Simulation summary

At the revPBE+D3 level, rocksalt BaSe shows a formation energy of -2.1 eV/atom. Measurements on BaSe (Fm-3m) find a formation enthalpy of -1.962 eV/atom (powder, 298.15 K, aqueous solution calorimetry).

At the HSE06+D3 level, hexagonal LaCu2 in P6/mmm shows a formation energy of -0.1 eV/atom.

At the rev-vdW-DF2 level, C15 LuFe2 shows a formation energy of -0.2 eV/atom.

At the vdW-DF2 level, tetragonal CsAuI3 perovskite shows a formation energy of -0.8 eV/atom.

At the r2SCAN level, calomel (HgCl) shows a formation energy of -0.7 eV/atom. When it is measured, the formation enthalpy is -265.22 kJ/mol for Hg2Cl2 (298 K).

According to LDA, orthorhombic Co2Si has a formation energy of -0.6 eV/atom. When Co2Si (Pnma) is measured, the formation enthalpy is -27.6 kcal/mol (Co2Si type, orthorhombic).

At the optB86b-vdW level, A15 V3Ir shows a formation energy of -0.5 eV/atom.

According to vdW-DF-cx, tetragonal Sm2Ti2O5S2 in I4/mmm has a formation energy of -3.0 eV/atom.

According to PBE+D3, hexagonal K3SmGa3B12S12I in P6_322 has a formation energy of -0.8 eV/atom.

At the PBEsol level, ZnSO4·7H2O in P212121 shows a formation energy of -1.2 eV/atom. Experimentally, ZnSO4·7H2O (P212121) has a formation enthalpy of -735.6 kcal/mol for ZnSO4(H2O)7, or -1.181 eV/atom (goslarite, 298 K).

According to PBEsol, C15 LaRh2 in Fd-3m has a formation energy of -0.7 eV/atom.

At the vdW-DF2 level, PrAlO3 in R-3c shows a formation energy of -3.6 eV/atom.